Simulation summary

## (C4H8O2)(I2) [C2/m]
r2SCAN+D4 results
formation energy from the elements: -0.29 eV/atom

## Zr2Pt3Zn [R-3m]
r²SCAN results
net spin moment: 0.18 μB/atom